First-principles data

With r2SCAN, we obtain for CoAs2 (Pbca) a hole mass (along c) of 0.60 m_e, a hole mass (along a) of 0.86 m_e and a hole mass (along b) of 1.4 m_e.
With r2SCAN+U, we obtain for monoclinic Fe4OF7 (Cc) an electrons per atom (filled shells, Fe 3d) of 6.0, a band centre from the valence band top (filled shells, Fe 3d) of -4.23 eV, an electrons per atom (filled shells, O 2p) of 5.1, a band centre from the valence band top (filled shells, O 2p) of -3.53 eV, an electrons per atom (filled shells, F 2p) of 5.7 and a band centre from the valence band top (filled shells, F 2p) of -5.76 eV.
Calculations on tetragonal sodium silver manganese iodide (NaAgMnI4) (I-4) with r2SCAN+U+rVV10 yield a volume of 38.4 Å³/atom.
With r2SCAN, we obtain for hexagonal cesium yttrium selenide (CsYSe2) (P63/mmc) a r2SCAN gap without the coupling of 2.26 eV.
With r2SCAN, we obtain for orthorhombic Sm3SbO7 (Cmcm) an electron density of states mass of 0.56 m_e, an effective density of conduction states at 300 K of 1.1e+19 per cm³, a distance to the next conduction band of 1.40 eV, a hole mass of 1.6 m_e, a hole density of states mass of 2.1 m_e and an effective density of valence states at 300 K of 7.4e+19 per cm³.
With r2SCAN, we obtain for hexagonal intermetallic Zr6PtBi2 (P-62m) a mean Bader basin volume (Zr) of 18.5 Å³, a mean Bader basin volume (Pt) of 28.9 Å³ and a mean Bader basin volume (Bi) of 32.5 Å³.
Calculations on monoclinic bismuth gallium tin oxide (BiGaSnO5) (C2/c) with r2SCAN yield a hydrostatic bulk modulus of 107 GPa.
With r2SCAN+rVV10, we obtain for cubic Ta4GaTe4S4 (F-43m) a net spin moment (with spin-orbit coupling) of 0.67 μB per formula unit.